Computed values

According to transition-state theory with Eckart tunneling on r²SCAN-D4//ωB97X-D3(BJ), the vapour-phase ligand metathesis SiH$_2$Br$_2$ + SiH$_4$ → 2 SiH$_3$Br (remark: not checked against measurements) has a log10 of the rate constant in cm³ molecule⁻¹ s⁻¹ (100 °C, high-pressure limit) of -35.6, a log10 of the rate constant in cm³ molecule⁻¹ s⁻¹ (200 °C, high-pressure limit) of -30.8, a log10 of the rate constant in cm³ molecule⁻¹ s⁻¹ (300 °C, high-pressure limit) of -27.5 and a log10 of the rate constant in cm³ molecule⁻¹ s⁻¹ (400 °C, high-pressure limit) of -25.3. At the transition-state theory with Eckart tunneling on ωB97M-V//ωB97X-D3(BJ) level, the gas-phase protolysis Ta(N(CH3)2)5 + CH3CH(CH3)OH → Ta(CH3CH(CH3)O)(N(CH3)2)4 + HN(CH3)2 (remark: this method missed its lab check on rates; overstated, as the saddle lies below the reactants) shows a log10 of the rate constant in cm³ molecule⁻¹ s⁻¹ (100 °C, high-pressure limit) of -13.5, a log10 of the rate constant in cm³ molecule⁻¹ s⁻¹ (200 °C, high-pressure limit) of -14.2, a log10 of the rate constant in cm³ molecule⁻¹ s⁻¹ (300 °C, high-pressure limit) of -14.7 and a log10 of the rate constant in cm³ molecule⁻¹ s⁻¹ (400 °C, high-pressure limit) of -15.0. At the transition-state theory with Eckart tunneling on PW6B95-D3(BJ)//ωB97X-D3(BJ) level, the gas-phase protolysis SiCl3I + HI → SiCl2I2 + HCl (remark: the same calculation in ωB97M-V missed its lab check on rates) shows a log10 of the rate constant in cm³ molecule⁻¹ s⁻¹ (100 °C, high-pressure limit) of -36.7, a log10 of the rate constant in cm³ molecule⁻¹ s⁻¹ (200 °C, high-pressure limit) of -31.7, a log10 of the rate constant in cm³ molecule⁻¹ s⁻¹ (300 °C, high-pressure limit) of -28.4 and a log10 of the rate constant in cm³ molecule⁻¹ s⁻¹ (400 °C, high-pressure limit) of -26.1. At the transition-state theory with Eckart tunneling on PBE0-D3(BJ)//ωB97X-D3(BJ) level, the gas-phase oxidative addition Ru(CH2CHCH2)2 + Si2H6 → Ru(CH2CHCH2)2(SiH3)2 (remark: the same calculation in ωB97M-V missed its lab check on rates; in ωB97M-V at 300 °C it's limited by collisions, so only an upper bound; overstated, as the saddle lies below the reactants; may be far slower at low pressure) shows a log10 of the rate constant in cm³ molecule⁻¹ s⁻¹ (100 °C, high-pressure limit) of -9.5, a log10 of the rate constant in cm³ molecule⁻¹ s⁻¹ (200 °C, high-pressure limit) of -9.4, a log10 of the rate constant in cm³ molecule⁻¹ s⁻¹ (300 °C, high-pressure limit) of -9.4 and a log10 of the rate constant in cm³ molecule⁻¹ s⁻¹ (400 °C, high-pressure limit) of -9.4. According to transition-state theory with Eckart tunneling on PBE0-D3(BJ)//ωB97X-D3(BJ), the gas-phase abstraction MoH2(EtCp)2 + OH → MoH2(cyclo[C(CH2CH2)CHCHCHCH])(EtCp) + H2O (remark: not checked against measurements) has a log10 of the rate constant in cm³ molecule⁻¹ s⁻¹ (100 °C, high-pressure limit) of -11.3, a log10 of the rate constant in cm³ molecule⁻¹ s⁻¹ (200 °C, high-pressure limit) of -11.6, a log10 of the rate constant in cm³ molecule⁻¹ s⁻¹ (300 °C, high-pressure limit) of -11.7 and a log10 of the rate constant in cm³ molecule⁻¹ s⁻¹ (400 °C, high-pressure limit) of -11.8. At the transition-state theory with Eckart tunneling on ωB97M-V//ωB97X-D3(BJ) level, the vapor-phase ligand metathesis of SnH$_2$(CH$_3$)$_2$ with BH$_3$ giving SnH$_3$(CH$_3$) and BH$_2$CH$_3$ (remark: not checked against measurements) shows a log10 of the rate constant in cm³ molecule⁻¹ s⁻¹ (100 °C, high-pressure limit) of -17.8, a log10 of the rate constant in cm³ molecule⁻¹ s⁻¹ (200 °C, high-pressure limit) of -16.8, a log10 of the rate constant in cm³ molecule⁻¹ s⁻¹ (300 °C, high-pressure limit) of -16.2 and a log10 of the rate constant in cm³ molecule⁻¹ s⁻¹ (400 °C, high-pressure limit) of -15.7. According to transition-state theory with Eckart tunneling on ωB97M-V//ωB97X-D3(BJ), the gas-phase ligand exchange CuI + SiCl4 → CuCl + SiCl3I (remark: not checked against measurements) has a log10 of the rate constant in cm³ molecule⁻¹ s⁻¹ (100 °C, high-pressure limit) of -22.2, a log10 of the rate constant in cm³ molecule⁻¹ s⁻¹ (200 °C, high-pressure limit) of -20.4, a log10 of the rate constant in cm³ molecule⁻¹ s⁻¹ (300 °C, high-pressure limit) of -19.2 and a log10 of the rate constant in cm³ molecule⁻¹ s⁻¹ (400 °C, high-pressure limit) of -18.3. According to transition-state theory with Eckart tunneling on ωB97M-V//ωB97X-D3(BJ), the protolytic elimination of CH$_3$CHCH$_2$ from Rh(CH$_2$CHCH$_2$)$_3$ + CH$_3$SH to form Rh(CH$_2$CHCH$_2$)$_2$(CH$_3$S) in the gas phase (remark: this method missed its lab check on rates) has a log10 of the rate constant in cm³ molecule⁻¹ s⁻¹ (100 °C, high-pressure limit) of -19.6, a log10 of the rate constant in cm³ molecule⁻¹ s⁻¹ (200 °C, high-pressure limit) of -18.7, a log10 of the rate constant in cm³ molecule⁻¹ s⁻¹ (300 °C, high-pressure limit) of -18.1 and a log10 of the rate constant in cm³ molecule⁻¹ s⁻¹ (400 °C, high-pressure limit) of -17.7.